Simulation summary

PBEsol ΔSCF on r2SCAN+rVV10 geometries gives a surface Zn atom (bonded to 3 O, and to O of the adsorbate; 0.1 Å above the adsorbate-free surface's top heavy atom) beside reacted acetic acid (split into C2H3O2 (on Zn) and H (on O)) on bare wurtzite ZnO(10-10) (coverage 0.75 per nm²) (remark: its calibration, in a metal, may not carry over; other products may be lower) a core-level Zn 2p3/2 binding energy (from the vacuum level of the adsorbate-free surface, calibrated to one measured line) of 1026.05 eV.
PBEsol on HSE06 geometries gives substitutional calcium on the aluminum site neighboring substitutional calcium on the aluminum site in 2H-aluminum nitride (charge -1, spin 1/2, about Cs symmetry, nucleus: Al with 4 N at 1.84 to 1.89 Å, 1.84 Å from the atom with the most spin, mean of 2 alike) a quadrupole coupling eQVzz/h of ²⁷Al of 3.78 MHz and a net spin on the atom (in its Voronoi cell) of 0.000 electrons.
r2SCAN+rVV10 predicts that the reaction TaCl5 → TaCl4* + Cl* (dissociative adsorption) on bare Si(100) surface, p(2×2) buckled-dimer reconstruction (lateral cell size 1.18 nm²) (remark: this method missed its lab check on barriers; a lower path may exist; no saddle was found; the barrier from the intact adsorbed state is unknown) has an activation barrier (from the start of the path) of 0.00 eV.
rev-vdW-DF2 with HSE06 band edges predicts that interstitial tantalum in Mg3CdTe4 in P-43m, No. 215 (ordered alloy, chemical potentials referenced to the elemental phases) (remark: a lower state may be missing; not checked against measurements) has a formation energy with Fermi level in mid gap of 4.04 eV and a most stable charge with Fermi level in mid gap of 2 e.
rev-vdW-DF2 gives the reaction MoCp(CO)2(NO)* + O* → Mo(CO)2(NO)* + cyclo[CH(O)CHCHCHCH]* on Mo(110) precovered with 11.4 O per nm² (1.75 nm² cell) (remark: this method missed its lab check on clean surfaces' barriers; the layer has a lower arrangement that the search missed; the layer rearranges into a higher form than its reference, and a lower one may exist; the path's real top is probably higher; the clean surface's value is doubtful; only an estimate, as no saddle converged; the clean surface's cell may differ in width) an energy of the transition state less that on the clean surface, both relative to the gas of 3.22 eV.
rev-vdW-DF2 gives an ordered monolayer of the phosphonic acid C4H11O3P (R-PO(OH)2 → RPO3H* + H*, R = butyl, H* on a surface anion) on unmodified MgO (100) surface (remark: this kind of calculation missed its lab check; at one density or more, protons moved, so the layer isn't quite the equation's product; at one density or more, the molecules pull a cation off the surface, and may etch it) a packing density with the lowest energy per molecule (out of 3.25, 3.79 and 4.55) of 4.55 molecules/nm².
HSE06 + one-dimensional multiphonon theory gives Sn on La's site in hexagonal La2O3 in P-3m1 (net spin 0 μB at charge +1 and 1 μB at charge 0, in a metastable form at charge +1) (remark: one charge is never the lowest (negative U); the host also self-traps holes; such values missed their lab check badly, and real capture can be far faster) a direct multiphonon capture cross-section at 300 K (hole capture at charge 0) of 8.5e-21 cm², a direct multiphonon capture cross-section at 150 K (hole capture at charge 0) of 4e-22 cm², a direct multiphonon capture cross-section at 450 K (hole capture at charge 0) of 1.3e-19 cm², a direct multiphonon capture coefficient at 300 K (hole capture at charge 0) of 6.6e-14 cm³/s and an activation energy of the capture cross-section near 300 K (hole capture at charge 0) of 0.16 eV.
r2SCAN predicts that an O atom (bonded to 1 In and 2 Ga; 3.71 Å from the defect) at interstitial H (charge +1; as a hydroxyl; nearest metals Ga at 2.5 Å, In at 2.6 Å, In at 2.9 Å, Ga at 3.1 Å and Ga at 3.2 Å) in amorphous In-Ga mixed oxide with a molar In-to-Ga ratio of 1:1 (remark: not checked against measurements; a learned potential made the glass; without the cell's charged background, about 0.2 eV higher per unit of positive charge; with the core hole its sign may differ) has an initial-state O 1s binding-energy shift (relative to its element's mean in the defect-free film) of -0.03 eV and an initial-state O 1s binding-energy shift (relative to the same atom without the defect) of 0.14 eV.
r2SCAN predicts that a freestanding 0.71-nm-thick (111)-oriented thin film of scandium trialuminide in Pm-3m, No. 221 (3 layers of atoms, upper face decorated with ordered nitrogen adatoms (3.5 nm⁻²), J ∥ [10-1], T = 300 K) (remark: not checked against measurements) has a ballistic conductance per width (Fermi level shifted by +0.2 eV) of 3.10 G₀/nm.
r2SCAN+rVV10 predicts that a single Cu adatom on Al(111) with Cu in a quarter of its top layer (remark: the added element's arrangement is assumed) has a distance to the nearest Al atom (at the easiest hop's saddle) of 2.30 Å, a height above the clean surface's outermost atom (at the easiest hop's saddle) of 1.52 Å and a magnitude of its Hirshfeld spin moment (at the easiest hop's saddle) of 0.00 μB.
r2SCAN+rVV10 gives a Cl atom (in C2H7Cl2HfN2; bonded to Hf; accepting an H bond from O; one of 2 alike) of the adsorbed product of the step O-HfCl3* + Me2NNH2 → O-HfCl2(NHNMe2)* + HCl (earlier: HfCl4 binds at O-H and loses Cl as HCl) on α-cristobalite SiO2(101) with 4.9 single silanols per nm² (coverage 0.61 per nm²) (remark: the product may have lower forms) a bond length Cl-Hf of 2.44 Å, a hydrogen-bond length from H to its acceptor (accepted from O) of 2.31 Å and a height above the adsorbate-free surface's top heavy atom of 2.0 Å.
transition-state theory on HSE06-D3(BJ)//r2SCAN+rVV10 with a CCSD(T) cluster correction gives the reaction Al(CH3)3(g) + H* → Al(CH3)2* + CH4(g) (exchange with a surface group; the two bonds swap partners) at a surface Si atom on H-covered 4H-SiC(11-20) (1.07 nm² cell) (remark: not checked against measurements) a log10 of the rate of crossing the barrier in s⁻¹ (from the gas at 1 Torr, per free site, 1100 °C) of -3.6, a log10 of the rate of crossing the barrier in s⁻¹ (from the gas at 1 Torr, per free site, 1350 °C) of -2.8, a log10 of the rate of crossing the barrier in s⁻¹ (from the gas at 1 Torr, per free site, 1600 °C) of -2.2, a log10 of the rate constant of crossing the barrier in s⁻¹ (from the adsorbed state, 1100 °C) of 5.4, a log10 of the rate constant of crossing the barrier in s⁻¹ (from the adsorbed state, 1350 °C) of 6.4 and a log10 of the rate constant of crossing the barrier in s⁻¹ (from the adsorbed state, 1600 °C) of 7.2.
LAK on r2SCAN geometries predicts that an O atom (bonded to 2 Ga and 2 Zn at 1.91 to 2.08 Å) in amorphous Ga-Zn mixed oxide with a molar Ga-to-Zn ratio of 2:1 (no defects, quench #5) (remark: such values missed their lab check; a learned potential made the glass; the sign means little, as η is near 1) has a quadrupole coupling C_Q of ¹⁷O of 1.79 MHz.
r2SCAN predicts that an H atom (of a hydroxyl; nearest O at 0.969 and 2.82 Å; its O has Ga at 1.86 Å (which has 4 O), Zn at 2.07 Å (5 O)) at interstitial H (charge -1; as a hydroxyl; nearest metals Ga at 2.3 Å, Zn at 2.5 Å, Zn at 3.0 Å, In at 3.2 Å and Zn at 3.4 Å) in amorphous phase of In-Ga-Zn-O with 1:3:2 cation stoichiometry (remark: such values missed their lab check, which had only other elements; a learned potential made the glass; metals trap two of the electrons, and in HSE06 such forms are almost never as stable as charge +1) has a quadrupole coupling C_Q of ²H of 0.292 MHz and a field-gradient asymmetry η of 0.09.
r2SCAN on r2SCAN+rVV10 geometries gives a surface Al atom (bonded to 3 O, and to O of the adsorbate; 0.3 Å above the adsorbate-free surface's top heavy atom) beside intact adsorbed WOCl4 on Al2O3(0001) (α phase, clean surface) (areal coverage of 0.73 per square nanometer) (remark: partly dissociated, with a bond stretched by over 18%; at best metastable, as a reacted form is lower; a bond of the surface opens) a Bader charge of Al (ground state) of 2.48 e and a Bader charge of Al (with the core hole, counting its charge) of 2.97 e.
r2SCAN predicts that a regular Si–O bond in the interfacial region of SiO2 on Si(001) (0.7 Å into the amorphous SiO2 from interface 1, total charge 0, reaction: among the atoms of Si-O + HF, a step that breaks F-H and forms Si-F and O-H) (remark: one path at one site in one model; the reactants have a lower arrangement; not checked against measurements) has an energy of the initial state relative to the neutral site alone and HF in the gas of -0.05 eV.
r2SCAN+rVV10 predicts that layered hexagonal (held flat) ZnO with Cd on 8.33% of the cation sites (clamped to the wurtzite phase's (0001) plane at -2% biaxial strain, one quasi-random Zn44Cd4O48 cell) has an effective coordination number of Zn of 3.4, a mean bond length of Zn of 1.888 Å, an effective coordination number of Cd of 4.3, a mean bond length of Cd of 2.171 Å, an effective coordination number of O of 3.2 and a mean bond length of O of 1.892 Å.
transition-state theory on HSE06-D3(BJ)//r2SCAN+rVV10 predicts that the reaction TaCl5 → TaCl4* + Cl* (dissociative adsorption) on clean (-111) face of m-HfO2 (lateral cell size 1.31 nm²) (remark: r2SCAN+rVV10 missed its lab check on barriers) has a log10 of the rate constant of crossing the barrier in s⁻¹ (from the adsorbed state, 100 °C) of 6.2, a log10 of the rate constant of crossing the barrier in s⁻¹ (from the adsorbed state, 200 °C) of 7.5, a log10 of the rate constant of crossing the barrier in s⁻¹ (from the adsorbed state, 300 °C) of 8.4 and a log10 of the rate constant of crossing the barrier in s⁻¹ (from the adsorbed state, 400 °C) of 9.0.
r2SCAN gives substitutional phosphorus on the tellurium site neighboring substitutional arsenic on the tellurium site in sphalerite-type cadmium telluride (net charge +2 e) (remark: such values missed their lab check, which had only other elements) an initial-state Te 3d binding-energy shift from the perfect crystal (one atom 5.7 Å from the defect's centre, the higher in value of 2 sorts there) of 0.39 eV, an initial-state Cd 3d binding-energy shift from the perfect crystal (one atom 5.7 Å from the defect's centre) of 0.79 eV, an initial-state Te 3d binding-energy shift from the perfect crystal (one atom 5.8 Å from the defect's centre) of 0.52 eV, an initial-state Cd 3d binding-energy shift from the perfect crystal (one atom 5.8 Å from the defect's centre) of 0.81 eV and an initial-state Te 3d binding-energy shift from the perfect crystal (one atom 6.4 Å from the defect's centre) of 0.54 eV.
r2SCAN+rVV10//rev-vdW-DF2 predicts that CH2 adsorbed on CH2CHCHCH2-precovered Ru(0001) with 2.0 CH2CHCHCH2 per nm² (lateral cell area: 1.02 nm²) (remark: the same calculation in rev-vdW-DF2 missed its lab check on clean surfaces) has a formation energy (against CH4(g) and H2(g)) of 0.56 eV and a change in adsorption energy from the clean surface (positive if weaker) of 0.19 eV.
DD-RSH-CAM predicts that substitutional chromium on the zirconium site in zirconium orthosilicate in I4_1/amd, No. 141 (remark: this charge state isn't settled) has a distance from the Cr atom to its nearest neighbour, O (charge +2) of 1.93 Å, a displacement of the Cr atom from the lattice site (charge +2) of 0.28 Å, a distance from the Cr atom to its nearest neighbour, O (charge +1) of 1.94 Å, a displacement of the Cr atom from the lattice site (charge +1) of 0.28 Å, a distance from the Cr atom to its nearest neighbour, O (charge -1) of 1.97 Å and a displacement of the Cr atom from the lattice site (charge -1) of 0.39 Å.
r2SCAN with HSE06 band edges gives substitutional rhodium on the gallium site in corundum-type gallium(III) oxide (remark: less sure for a partly filled d or f shell; the carriers may be the host's own; a charge may not be stable; the host's gap may be too narrow) a transition level above valence band (+3/+2) of 0.65 eV and a transition level below conduction band (+3/+2) of 3.99 eV.
ωB97X-D3(BJ) gives the gas-phase silylation SiF4 + SiH2Cl2 → SiHCl2SiF3 + HF a Si-F distance (reacting bond in the first reactant) of 1.57 Å, a Si-F Mayer bond order (reacting bond in the first reactant) of 1.20, a Hirshfeld charge on the Si in the first reactant of 0.69 e, a H-Si distance (reacting bond in the second reactant) of 1.47 Å and a H-Si Mayer bond order (reacting bond in the second reactant) of 0.94.
ωB97X-D3(BJ) predicts that gaseous NbCl5(C2H4) (name: pentachloro(ethylene)niobium) has a Hirshfeld charge on the Nb atom of 0.73 e, a least positive Hirshfeld charge on one Cl atom of -0.18 e, a most positive Hirshfeld charge on one Cl atom of -0.10 e and a Hirshfeld charge on the ethylene ligand of 0.06 e.